| Formula | Symmetry | Method | Remark | Formation energy from the elements [eV/atom] |
|---|---|---|---|---|
| PbHg2Zn2S5 | Imm2 | revTPSS | - | -0.4 |
| ZrSnS4 | Cmmm | PBE | doubtful: it includes the strain energy of another functional's geometry | -0.8 |
| Li2BiAsCl12 | P-1 | PBE | - | -0.8 |
| Ba2TiMoO6 | Fm-3m | PBE | - | -2.7 |
| Hg2Mg5S6Te | R3m | PET-OMat-S (machine-learned potential) | - | -0.9 |
| Nb2Ti2Se5Te3 | Pm | LDA | doubtful: it includes the strain energy of another functional's geometry | -0.8 |
| Ba2ZrTiO6 | P4/mmm | vdW-DF-C09 | doubtful: it includes the strain energy of another functional's geometry | -3.7 |
| BaLaScO4 | I4mm | PBE | - | -3.2 |